First-principles data

| Compound | System | Theory | Remark | Stable charge state throughout the Si band gap [e] |
|---|---|---|---|---|
| O vacancy with added H and OH near the interface of SiO2 on Si(001) (model 3) | 0.4 Å into the a-SiO2 from interface 1 | TASK | one site in one model; shallow levels aren't counted; a lower structure may be missing; its depth differs with its charge | 0.00 |